{"formula": "Sr2MgBi2(110) surface", "sg": "No. 36", "case": "film 18.8 angstroms in thickness", "xc": "HISS", "theoretical lowest direct bandgap [eV]": 1.005}
{"formula": "Bi2Sb4Se4Te5", "sg": "No. 8", "case": "2D slab, 2 layers thick", "xc": "r²SCAN", "theoretical E_gap [eV]": 0.3}
{"formula": "PtPd8(001) surface", "sg": "No. 139", "case": "film 3.9 angstroms in thickness", "xc": "r²SCAN", "surface energy γ [J/m²]": 1.8}
{"formula": "Ag4Hg2SiGeS2Te6", "sg": "No. 8", "xc": "r²SCAN", "electron effective mass m* [mₑ]": 0.10}